Simulation summary

ZrFeSi₁₋ₓPₓ (x = 0.5) [Pnma, orthorhombic], random-alloy phase / r2SCAN / heat of mixing -5.3 meV atom⁻¹ / symmetric Margules parameter W -0.063 eV per shared site / net spin magnetic moment per atom 0.00 Bohr magnetons per atom / crystal density 6.53 g cm⁻³ / volume expansion relative to Vegard's rule -0.1 %